At the DFT-r2SCAN level, CsO3Sb (R-3) shows a calculated E_gap of 3.41 eV.
At the DFT-r2SCAN level, As2GaKO7 (P-1) shows a calculated E_gap of 3.83 eV.
At the DFT-HSE06 level, F15TiZr3 (C2/c) shows a calculated E_gap of 3.11 eV.
According to DFT-HSE06, NpRb2S6Tb2 (C2/m) (remark: 4f levels left out) has a calculated E_gap of 2.97 eV.
According to DFT-r2SCAN, MgP3Pd4Sr2 (P-4m2) has a calculated E_gap of 0.00 eV.
According to DFT-HSE06, AuCl6InK2 (P1) has a calculated E_gap of 4.02 eV.
At the DFT-HSE06 level, CeO4Pu (R-3m) shows a calculated E_gap of 2.52 eV.
At the DFT-r2SCAN level, Ba2SrZn (P4mm) shows a calculated E_gap of 0.00 eV.